DFT (PBEsol) gives gold(III) phosphate [I-4] a computed E_g (direct) of 1.952 eV.

optB88-vdW predicts that cadmium tin nitride [I-42d] (remark: without LO-TO splitting) has a highest phonon wavenumber at q = 0 (without LO–TO splitting) of 595 cm^-1.

HSE12s predicts that Ge4SiSn [Imm2] has a computed band gap of 0.6 eV.

r2SCAN meta-GGA predicts that As2O6S [C2/c] has a density of 3.714 g/cm³, an average nearest-neighbor distance ⟨d_NN⟩ of 1.624 Å, a lattice parameter along the a axis of 12.72 Å, a conventional unit cell angle β of 115.7 ° and an average distance from the As site to its 8 nearest neighbors of 2.534 Å.

DFT (PBEsol) predicts that Ca3AsClBr2 [P4/mmm] has an enthalpy of formation of -1.9 eV atom⁻¹.

DFT (PBEsol) predicts that Ta2AgPdAl2 [C2/m] has a θ_D from the mean sound velocity of 387.6 K.

r2SCAN meta-GGA gives CuGdO2 [P63/mmc] a total magnetic moment per atom of 1.8 μB/atom.

r2SCAN meta-GGA gives LiK2BiF6 [R-3] (remark: without LO-TO splitting) a highest phonon wavenumber at q = 0 (without LO–TO splitting) of 469 cm^-1.

HISS+SOC gives AgAuCu2Sn2 [I4mm] a computed band gap of 0.0 eV.

OFR2 predicts that Rb2SnTe4Zn [I-42m] has an enthalpy of formation of -0.7 eV atom⁻¹.

r2SCAN meta-GGA gives Mg3Se7Zn4 [R3m] an atomic volume of 24 Å3/atom.

r2SCAN meta-GGA predicts that Ba3Fe2PbSe9 [P-3m1] has an enthalpy of formation of -1.0 eV atom⁻¹.